DFT results

- freestanding (100)-oriented nonpolar Pbcn Hf0.5Zr0.5O2 thin film with a thickness of 6 cation layers, indexed on a 4.9 × 5.7 × 5.2 Å cell, Hf and Zr in alternate planes, with 1 H2O taken up on each face per 30 Å² cell: LDA on r2SCAN+rVV10 geometries (remark: not checked against measurements) E_rel w.r.t. monoclinic P21/c bulk and H2O(g) at 0 K 458.9 meV per cation, parent-crystal ΔE vs. bulk monoclinic (P21/c) 194.4 meV per cation
- zinc-blende InAs, Cd_In center: r2SCAN+rVV10 Bader charge of the Cd atom in charge state -1 0.55 e
- reaction Ti(N(CH3)2)2Cl2* + H* → Ti(N(CH3)2)2Cl* + HCl* on Al-terminated γ-TiAl(110): r2SCAN+rVV10//rev-vdW-DF2 (remark: the same calculation in rev-vdW-DF2 missed its lab check; the energy of spin polarization is rev-vdW-DF2's; the slab's lower magnetic state isn't used) transition-state energy relative to the separately adsorbed reactants 2.51 eV
- hydroxylated (-111) surface of monoclinic HfO2 with 2.3 terminal OH/nm² and 2.3 bridging OH/nm², band of the antisymmetric C-H stretch of CH2 bonded to C and Zn (one mode per cell) at the reacting site after the step O-H* + ZnEt2 → O-ZnEt* + C2H6, 1.3 nm² cell: r2SCAN+rVV10 (remark: such values missed their lab check in r2SCAN+rVV10; the product may have lower forms) ν̃_harm 3067 1/cm, anharmonic vibrational frequency in the Morse approximation 2934 1/cm, harmonic frequency with H replaced by D 2269 1/cm
- the reaction Ru(cymene)(tmm)* + O* → Ru(tmm)* + cyclo[C(CH(CH3)2)CH(O)CHC(CH3)CHCH]* on Ru(0001), cymene: p-cymene, tmm: trimethylenemethane: optB88-vdW//rev-vdW-DF2 (remark: this method puts whole depositions too far uphill) reaction energy with each species adsorbed separately -1.29 eV
- the gas-phase dissociation NiCl2(thf)⁻ → NiCl(thf)⁻ (as loosely held pieces) + Cl, thf: tetrahydrofuran: ωB97M-V//ωB97X-D3(BJ) (remark: not checked against measurements; a ground state's spin is unsure) 0 K dissociation energy 5.20 eV
- gaseous CHFI, name: fluoroiodomethyl radical: ωB97M-V//ωB97X-D3(BJ) (remark: not checked against measurements) VIE 8.63 eV, VEA 0.44 eV, adiabatic electron affinity (AEA) 1.59 eV, vertical photodetachment energy of the anion 2.72 eV
- β-Si3N4(0001) with mixed OH/NH termination (6.0 and 6.0 groups per nm², respectively), reaction O-H* + Hf(MeCp)2Me(OMe) → O-Hf(MeCp)2Me* + MeOH (Hf(MeCp)2Me(OMe) = methoxo(methyl)bis(methylcyclopentadienyl)hafnium), 1.50 nm² cell, gas at 10 Pa: transition-state theory on r2SCAN+rVV10 (remark: this method missed its lab check on sticking probabilities; the slab has a lower form) log10(r_net / s⁻¹) per site at 150 °C, competing reactions neglected -1.9, log10(r_net / s⁻¹) per site at 250 °C, competing reactions neglected -2.5, log10(r_net / s⁻¹) per site at 350 °C, competing reactions neglected -2.8, log10(r_net / s⁻¹) per site at 450 °C, competing reactions neglected -3.1
- [Pt(OH)(H2O)3]⁺(aq), square planar, singlet: ωB97M-V/SMD//B3LYP-D4 with no outer waters IAO partial charge of Pt 0.91 e, OH ligand charge (IAO) -0.56 e, mean IAO partial charge on the H₂O ligands 0.22 e, intrinsic atomic orbital (IAO) charge of the most positive hydrogen 0.454 e
- aqueous reaction in which the HO2⁻ anion oxidizes the germanium–silicon bond of the SiGe model cluster GeF3-SiH3, 3 further explicit waters, etchant at 1 mol/L, multistep oxidation: ωB97M-V/C-PCM//B3LYP-D4 (remark: this method missed its lab check; the change with temperature is unreliable; ωB97M-V's barriers for Ge and SiGe are far above those from measured etch rates) lg(k/s⁻¹) per bond from Eyring theory at 80 °C and c(etchant) = 1 mol/L 2.0
- α-quartz SiO2 [P3221], Al on Si's site next to interstitial F, charge +1, spin 1/2, about C1 symmetry, nucleus: Al with 4 O at 1.66 to 1.86 Å, part of the defect, 1.74 Å from the atom with the most spin: HSE06 hybrid DFT (remark: a lower, rearranged state exists; HSE06, which gave the structure, may spread the hole too far; the isotropic part lacks core polarization) aluminum-27 A-tensor principal value closest to zero -35.3 MHz, intermediate-magnitude principal value of the ²⁷Al hyperfine tensor -38.1 MHz, ²⁷Al principal hyperfine constant Aii (largest in magnitude) -38.9 MHz
- Zn in the Σ5 (001) twist grain boundary of FCC Rh, one solute atom per 0.72 nm²: DFT (PBEsol) (remark: only its sign in r2SCAN was checked against measurements) Rice-Wang ΔW_sep per solute, most favorable free-surface site on either side of the fracture (< 0 embrittling) -0.43 eV
- gas-phase dissociation GaMe2(O2CH)⁺ → GaMe2⁺ + O2CH: ωB97M-V//ωB97X-D3(BJ) (remark: not checked against measurements) 0 K dissociation energy 1.76 eV
- CH* → C* + H* on Mo(321): RPBE//rev-vdW-DF2 (remark: not checked against measurements) reaction energy with each species adsorbed separately -0.20 eV
- gaseous Bi(SiH3), name: (silyl)bismuth: ωB97M-V//ωB97X-D3(BJ) weight of Bi-centered 6p orbitals in the vertical-ionization hole orbital 94 %, r_rms (ionized orbital, vertical ionization) 1.8 Å
- one adsorbed N atom on an Al(111) substrate: r2SCAN+rVV10 distance to the closest Al atom at the energetically most favorable site 1.83 Å, Δz from the clean surface's topmost atom, at the most stable binding site 0.81 Å, adatom spin moment magnitude (Hirshfeld) at the preferred adsorption site 0.00 μB, energy of the hcp hollow relative to the fcc hollow 0.171 eV